DFT results

SnO(SeO3) [Ima2] by r2SCAN meta-GGA => band gap pressure coefficient 73.3 meV/GPa, calculated hydrostatic deformation potential of the gap (dE_g/dlnV) -4.07 eV, calculated V(∂Eg^dir/∂V) -3.00 eV, bulk modulus B 55.5 GPa
trigonal La2Pt2SbP [P3m1, No. 156] by HSE06 hybrid DFT => calculated electronic band gap 0.0 eV
tetragonal MnNi5Sb [P4/mmm, No. 123] by r2SCAN meta-GGA => PDOS(EF) of manganese 3d orbitals per eV per atom of Mn 0.23, PDOS(EF) of nickel 3d orbitals per eV per atom of Ni 0.68, PDOS(EF) of antimony 5s orbitals per eV per atom of Sb 0.039, PDOS(EF) of antimony 5p orbitals per eV per atom of Sb 0.31
cubic AuIn2 [Fm-3m, No. 225] by r2SCAN meta-GGA => plasma energy ħω_p 7.64 eV, root-mean-square Fermi velocity 12.7 ×10⁵ m/s, resistivity–mean free path product (ρλ) 11.1 ×10⁻¹⁶ Ω m²